compound & space group & case & theory & remark & result \\
\hline
ZnSiO$_{3}$ & C2/m, no. 12 & +1% uniaxial strain along [010] & rigid-ion Morse (force field) & doubtful: it relaxed to a cell whose proportions differ from the given one's by over 8% & E(ε) − E(0) 0.693 meV atom⁻¹; uniaxial stress σ (positive in tension) 1.890 GPa \\
C15 CaPd$_{2}$ & - & at 8 GPa & MACE-MPA-0 (machine-learned potential) & - & lowest optical phonon frequency at Γ (imaginary shown as negative) 68.54 cm-1 \\
TaPtSe$_{4}$ & P2/m, no. 10 & - & PBE+D3(BJ) & - & mean density of states in a window of roughly ±0.2 eV centred on E$_{F}$ 0.564 states/eV per atom \\
cubic PbTiO3 & Pm-3m & started as Pmmm & SCAN & doubtful: it includes the strain energy of another functional's geometry & relative energy vs. the I4/m polymorph 15.91 meV atom⁻¹ \\
CrB-type MoB & - & - & LDA (VWN) & - & mean density of states in a window of roughly ±0.2 eV centred on E$_{F}$ 0.459 states/eV per atom; average band velocity magnitude at E$_{F}$ 5.771 10⁵ m/s \\
Cs$_{2}$Ni$_{2}$Cl$_{3}$I$_{3}$ & Cm, no. 8 & - & DFT (PBE) & - & maximum site-projected spin moment 1.364 μB \\
Ti$_{3}$Mo$_{2}$N$_{5}$ & R$\bar{3}$m, no. 166 & - & PET-OMat-S (machine-learned potential) & - & cell volume per atom 9.8 Å3/atom \\
MgCd$_{5}$O$_{6}$ & Cm, no. 8 & - & DFT (PBE) & - & formation enthalpy -1.27 eV atom⁻¹ \\